Simulation summary

crystal & space group & functional & shortest distance from Rh to another atom [Å] \\
\hline
Cs3RhF6 & C2/m & HSE & 1.987 \\